{"formula": "bare monoclinic-phase HfO₂ (001) substrate", "case": "surface Hf atom (bonded to 5 O and H, and to C of the adsorbate; 0.8 Å below the adsorbate-free surface's top heavy atom) beside intact adsorbed GaMe3, adsorption density 0.95 nm⁻²", "xc": "r²SCAN+rVV10", "remark": "the surface is metastable, as it has a lower form", "smallest bonded Hf–O distance [Å]": 1.98, "Hf-O bond length (max) [Å]": 2.36, "internuclear distance of the hafnium-hydrogen bond [Å]": 2.36, "d(Hf–C_ads) [Å]": 2.50}